We ran rSCAN on BaGe (Cmcm) and found that its density of states within about 0.2 eV of the Fermi level is 0.259 states/eV per atom and its mean Fermi velocity is 3.441 10⁵ m/s.

When TiNbGe2 (Cmmm) (+2.4% shear deformation between [010] and [001]) is calculated with DFT-PBEsol, the density of states within about 0.2 eV of the Fermi level is 0.536 states/eV per atom, the energy relative to the unstrained cell is 0.948 meV/atom and the shear stress is 0.823 GPa.